Q: What does DFT (LDA) give for Cs2SnCl4I2 (space group #139)?
A: The electron effective mass m* is 0.27 mₑ.

Q: What does GLLB-SC give for CaMgS2 (space group P4/mmm) (remark: doubtful)?
A: The electron effective mass m* is 0.39 mₑ.